Simulation summary

At the r²SCAN level, BaN4 [P-1] shows a rigidity modulus of 18.2 GPa, a tensile modulus of 47.5 GPa, a Poisson's ratio ν of 0.31, a calculated density of 3.88 g cm⁻³, a hydrostatic bulk modulus of 39.5 GPa and a universal anisotropy index (5G_V/GR + KV/KR − 6) of 2.1.
According to r²SCAN, Pd9InAl2 [P4/mmm] has a rigidity modulus of 46.6 GPa, a tensile modulus of 128 GPa, a Poisson's ratio ν of 0.38, a calculated density of 10.4 g cm⁻³, a hydrostatic bulk modulus of 174 GPa and a universal anisotropy index (5G_V/GR + KV/KR − 6) of 2.7.
According to r²SCAN, ScHfTaO6 [P42nm] has a rigidity modulus of 106 GPa, a tensile modulus of 273 GPa, a Poisson's ratio ν of 0.29, a calculated density of 7.64 g cm⁻³, a hydrostatic bulk modulus of 216 GPa and a universal anisotropy index (5G_V/GR + KV/KR − 6) of 1.6.
At the r²SCAN level, Ca2CuAl4Ge2 [I4/mmm] shows a rigidity modulus of 43.9 GPa, a tensile modulus of 109 GPa, a Poisson's ratio ν of 0.24, a calculated density of 3.77 g cm⁻³, a hydrostatic bulk modulus of 68.5 GPa and a universal anisotropy index (5G_V/GR + KV/KR − 6) of 0.07.